First-principles data

| formula | system | theory | remark | quadrupole coupling C_Q of ⁶⁷Zn [MHz] |
|---|---|---|---|---|
| reduced-density amorphous InGaZnO4 (ρ = 5.24 g cm⁻³) | Zn atom (bonded to 5 O at 1.92 to 2.26 Å), sample 2, generated by quenching, no defect introduced | LAK on r2SCAN geometries | such values missed their lab check; a learned potential made the glass | -13.6 |